According to r2SCAN meta-GGA, an O atom (bonded to 2 Ga and 1 Zn; 2.80 Å from the defect) at an O vacancy holding two H (charge +2; as one H on metal and a hydroxyl; the missing O was bonded to 2 In and 1 Zn; nearest metals In at 2.0 Å, Zn at 2.5 Å, Zn at 2.8 Å, Zn at 3.7 Å and Ga at 4.0 Å) in reduced-density amorphous InGaZnO$_4$ (ρ = 4.75 g cm⁻³) (remark: not checked against measurements; a learned potential made the glass; includes a lasting rearrangement of the glass; without the cell's charged background, about 0.2 eV higher per unit of positive charge; with the core hole its sign may differ) has an O 1s binding energy shift in the initial-state approximation, relative to the O mean in the pristine film of 0.00 eV and an initial-state O 1s core-level binding energy shift relative to the same atom in the defect-free structure of 0.17 eV.
According to ωB97M-V//r2SCAN+rVV10 with a CCSD(T) cluster correction, the etch step (*O)2(*S)SiF + HF(g) + HF(g) → (*O)(*S)SiF2 + *OH + HF(g) (HF breaking the Si-O back bond, with a second HF as the proton's relay; S in place of one of the site's O neighbours) on SiO$_2$(101) (α-cristobalite) with a surface hydroxyl density of 4.9 nm⁻² in the form of single silanols (1.63 nm² surface cell) (remark: not checked against measurements; a better way to the gas may need less) has a desorption energy of the product molecule of 0.55 eV.